First-principles data

crystal  space group  case  functional  remark  result
NbWS3Te  P3m1  neutral S monovacancy (site 2 of 3), periodic cell with 24 atoms  PBE+D3(BJ)  -  DOS near EF (about ±0.4 eV) 0.361 states/eV per atom
RuCuAl4  P4/nmm  -  DFT (PBE)  -  DOS near EF (about ±0.4 eV) 0.425 states/eV per atom
zirconium tribromide  P63/mcm  -  SCAN  -  DOS near EF (about ±0.4 eV) 0.225 states/eV per atom
ordered MnS0.5Se0.5  C2/m  Br substitutional on Se, +3.6% (11-20) biaxial strain ({110} of the parent cubic lattice), 1 out of 9 replaced  vdW-DF-cx  not the ground state  DOS near EF (about ±0.4 eV) 0.597 states/eV per atom; spin polarisation of the electronic states near the Fermi level -19.32 %; cell spin magnetic moment 80.07 μB; largest atomic spin magnetic moment 4.151 μB
Ge7C  P3m1  Ga substitutional on Ge (site 5 of 7), 14.3% Ga doping  rev-vdW-DF2  -  DOS near EF (about ±0.4 eV) 0.206 states/eV per atom
Au3Zn  P-6m2  -  DFT (PBEsol)  -  DOS near EF (about ±0.4 eV) 0.308 states/eV per atom
LaIrGe  I41md  -  r²SCAN+rVV10  -  DOS near EF (about ±0.4 eV) 0.584 states/eV per atom
Pt2Pd4Si3  Amm2  Sb substitutional on Si (next to 5 Pd and 4 Pt), 16.7% Sb doping  RPBE  -  DOS near EF (about ±0.4 eV) 0.211 states/eV per atom
ordered SrNiSi0.5Ge0.5  Pmm2  Ga substitutional on Ge, substitution level 1/4  DFT (PBEsol)  -  DOS near EF (about ±0.4 eV) 0.793 states/eV per atom
ReAl6  Cmcm  Sn substitutional on Al (site 2 of 3), substitution level 1/24  r2SCAN meta-GGA  -  DOS near EF (about ±0.4 eV) 0.245 states/eV per atom
NbWS2Se2  P3m1  Sb substituting for Se (next to 3 Nb), 1 in 8  DFT (PBE)  -  DOS near EF (about ±0.4 eV) 0.344 states/eV per atom
MgIrAl2  Fm-3m  -  r²SCAN+rVV10  doubtful  DOS near EF (about ±0.4 eV) 0.225 states/eV per atom
δ-Pd2Al3  -  neutral Al monovacancy (11-fold site), periodic cell with 30 atoms  DFT-LDA  -  DOS near EF (about ±0.4 eV) 0.298 states/eV per atom
LiPdGa2  Fm-3m  Ge substituting for Ga, 1 in 16  DFT (PBE)  -  DOS near EF (about ±0.4 eV) 0.266 states/eV per atom
NbSnS2  P63/mmc  In substitutional on Sn, substitution level 1/8  r2SCAN meta-GGA  -  DOS near EF (about ±0.4 eV) 0.367 states/eV per atom
Heusler TiAlRu2  -  -  r2SCAN meta-GGA  doubtful  DOS near EF (about ±0.4 eV) 0.710 states/eV per atom